DFT results

Task: estimate the r²SCAN on r²SCAN+rVV10 geometries result for a free-standing (011) film of 5 cation layers cut from polar orthorhombic (Pmn21) HfO2 (indexed on a 3.4 × 5.1 × 3.8 Å cell, 1×2 cell, with 1 × (O²⁻ added on the positive face and O²⁻ taken off on the negative face) per 87 Å² cell) (remark: not checked against measurements).
Answer: energy of the crystal that it was cut from relative to the bulk monoclinic (P21/c) phase 125.0 meV per cation

Q: What does HSE06 on r²SCAN+rVV10 geometries give for a free-standing (011) film of 3 cation layers cut from non-polar orthorhombic (Pbcn) ZrO2 (indexed on a 5.0 × 5.6 × 5.2 Å cell, bare) (remark: not checked against measurements)?
A: The energy of the crystal that it was cut from relative to the bulk monoclinic (P21/c) phase is 112.1 meV per cation.